DFT results

KB$_4$CN$_3$ (space group No. 63) by r2SCAN meta-GGA → density 1.86 g/cm³, energy above competing phases 10 meV/atom, cohesive energy 6.28 eV/atom
CdCu$_5$Ba$_6$Li$_5$Ge$_4$Si$_2$S$_{24}$ (space group No. 1) by r2SCAN meta-GGA → density 3.73 g/cm³, cohesive energy 4.14 eV/atom
AlNaSiSe$_4$ (space group No. 82) by r2SCAN meta-GGA → density 3.55 g/cm³, energy above competing phases 25 meV/atom, cohesive energy 3.70 eV/atom
CuPt$_2$Ir$_2$ (space group No. 164) by DFT-LDA → density 20.23 g/cm³, energy above competing phases 92 meV/atom, states at Fermi level 0.86 per eV per atom